Simulation summary

compound, symmetry, theory, computed energy gap [eV]
BrF4I3Rb4, Amm2, HSE, 2.65